| Crystal | Symmetry | System | Theory | Remark | Result |
|---|---|---|---|---|---|
| Mg2ScSbO6 | R3 | neutral O vacancy (site 2 of 2), 40-atom cell | DD-RSH-CAM | - | computed widest gap near the Fermi level 4.544 eV; computed gap between filled and empty levels 4.544 eV |
| Ca2ZrO4 | Pbam | (010) surface, 19.6 Å film | HSEsol | doubtful: it includes the strain energy of another functional's geometry | surface energy 1.22 J/m2 |